DFT results

Q: What does r2SCAN+rVV10 give for a C atom (in C13H17HfO4; bonded to 3 C and Hf) of the adsorbed product of the step O-Hf(MeCp)2(OMe)* + O3 → O-Hf(MeCp)(OMe)(MeCpO3)* (earlier: Hf(MeCp)2Me(OMe) binds at O-H and loses Me as CH4) on α-cristobalite SiO₂(101) slab with single (Q3) silanols at a coverage of 4.9 nm⁻² (surface coverage 0.61 nm⁻²) (remark: the product may have lower forms)?
A: The shortest bond length C-C is 1.42 Å, the longest bond length C-C is 1.49 Å, the bond length C-Hf is 2.52 Å and the height above the adsorbate-free surface's top heavy atom is 2.3 Å.

Q: What does r2SCAN+rVV10 give for a C atom (in C14H17Ru; bonded to 3 C and Ru; one of 2 alike) of reacted Ru(EtCp)2 (split into C14H17Ru (on Al and Ru) and H (on Ru)) on bare RuAl(110) (coverage 1.00 per nm²) (remark: other products may be lower)?
A: The shortest bond length C-C is 1.44 Å, the longest bond length C-C is 1.51 Å, the bond length C-Ru is 2.11 Å and the height above the adsorbate-free surface's top heavy atom is 3.8 Å.

Task: estimate the r2SCAN+rVV10 result for a C atom (in C10H9ClHf; bonded to 2 C and Hf, and to 2 Mo of the surface) of reacted HfCp2Cl2 (split into C10H9ClHf (on Mo), H (on Mo) and Cl (on Mo)) on adsorbate-free Mo (110) facet (surface coverage 0.89 nm⁻²) (remark: other products may be lower).
Answer: shortest bond length C-C 1.44 Å, longest bond length C-C 1.45 Å, bond length C-Hf 2.63 Å, shortest bond length C-Mo (to the surface) 2.22 Å, longest bond length C-Mo (to the surface) 2.47 Å and height above the adsorbate-free surface's top heavy atom 1.9 Å

Task: estimate the r2SCAN+rVV10 result for a C atom (in C8H10O2Ru; bonded to 3 C and Ru; one of 2 alike) of the adsorbed product of the step Ru(dmbd)(CO)3 → Ru(dmbd)(CO)2* + CO* (dmbd = 2,3-dimethylbutadiene) on adsorbate-free Ru (0001) facet (surface coverage 0.99 nm⁻²) (remark: the product may have lower forms).
Answer: shortest bond length C-C 1.42 Å, longest bond length C-C 1.50 Å, bond length C-Ru 2.21 Å and height above the adsorbate-free surface's top heavy atom 4.3 Å

Task: estimate the r2SCAN+rVV10 result for a C atom (in C5H9O2; bonded to 4 C) of reacted tBuCOOH (split into C5H9O2 (on Hf) and H (on O)) on OH-terminated m-HfO₂(-111) (terminal OH: 2.3 nm⁻², bridging OH: 2.3 nm⁻²) (surface coverage 0.76 nm⁻²) (remark: other products may be lower).
Answer: shortest bond length C-C 1.52 Å, longest bond length C-C 1.54 Å and height above the adsorbate-free surface's top heavy atom 2.2 Å